Computed values

Compound, Space group, Method, Result
ScAl₂N₃, No. 119, PBEsol, lattice constant a 3.200 Å; c-axis length 13.67 Å; density ρ 3.344 g cm⁻³; mean nearest-neighbor separation 1.942 Å; min. Al–1NN distance 1.917 Å; longest Al bond length in the first coordination shell 1.920 Å
SnPb3Te4, Pm-3m, WC, ΔHf -0.37 eV/atom